First-principles data

In-doped Cu Σ5 (310)[001] symmetric tilt grain boundary (fcc), 1 solute atom per 0.81 nm²
functional: PBEsol
remark: only its sign in r2SCAN was checked against measurements
Rice-Wang change in work of separation per solute atom, solute left in its as-cleaved position (negative if embrittling): -0.11 eV

hydroxylated monoclinic ZrO2(-111), with 4.5 bridging OH per nm², reaction O-H* + Zr(NMe2)4 → O-Zr(NMe2)3* + HNMe2 (Zr(NMe2)4 = tetrakis(dimethylamido)zirconium), 1.33 nm² cell
functional: ωB97M-V//r2SCAN+rVV10
remark: r2SCAN+rVV10 missed its lab check on barriers; a lower path may exist; includes a rearrangement of the surface
activation energy Ea referenced to the adsorbed state: 0.61 eV

the gas-phase ligand exchange Ga(C2H5)3 + Al(CH3)3 → Ga(C2H5)2(CH3) + Al(C2H5)(CH3)2
functional: collision-limit rate theory on PW6B95-D3(BJ)//ωB97X-D3(BJ)
remark: not checked against measurements; no saddle was found, and the real rate may be far lower
log10 of an upper bound on the high-pressure-limit rate coefficient in cm³ molecule⁻¹ s⁻¹ at 100 °C: -9.5
log10 of an upper bound on the high-pressure-limit rate coefficient in cm³ molecule⁻¹ s⁻¹ at 200 °C: -9.5
log10 of an upper bound on the high-pressure-limit rate coefficient in cm³ molecule⁻¹ s⁻¹ at 300 °C: -9.4
log10 of an upper bound on the high-pressure-limit rate coefficient in cm³ molecule⁻¹ s⁻¹ at 400 °C: -9.4

gas-phase dissociative electron attachment e⁻ + MnCp(NH2) → MnCp + NH2⁻
functional: PBE0-D3(BJ)//ωB97X-D3(BJ)
remark: not checked against measurements
thermochemical threshold at 0 K: 2.63 eV

gallium phosphide [F-43m], Shockley partial with its Burgers vector at 90° to the dislocation line, Burgers vector 1/6⟨112⟩, line along ⟨110⟩, glide plane (111), core structure: glide set, with the double-period reconstruction, dipole array with cores 19 Å apart
functional: r2SCAN
remark: not checked against measurements
length of the most compressed Ga-P bond, P core: 2.29 Å
maximum Ga–P bond length at the P core: 2.49 Å
length of the P-P bond at the P dislocation core: 2.25 Å

polar Pca2₁ phase of HfO2 with 3.12 cat.% Ba and compensating vacancies on 1.56% of O sites, (001) film, in-plane biaxial strain -2%, a single quasi-random Hf31BaO63 configuration
functional: HSE06 on r2SCAN+rVV10 geometries
remark: not checked against measurements
calculated energy band gap (counting any defect levels): 5.67 eV

Si [Fd-3m], coherent twin boundary on (111), with 2×10²⁰ free electrons per cm³
functional: HSE06 on r2SCAN geometries
remark: not checked against measurements; the cell has little or no gap
fault energy per unit area: 21.9 mJ/m²

Al(N(CH3)2)F2 on the Al-terminated Al3Ti(110) surface
functional: rev-vdW-DF2
minimum bond length from adsorbed-species aluminum to surface titanium: 2.79 Å
shortest Al(adsorbate)–Al(surface) bond length: 2.82 Å
minimum bond length from adsorbed-species nitrogen to surface aluminum: 2.01 Å
minimum bond length from adsorbed-species fluorine to surface aluminum: 1.89 Å
intramolecular Al–N bond length of the adsorbed species: 1.97 Å
intramolecular C–N bond length of the adsorbed species: 1.48 Å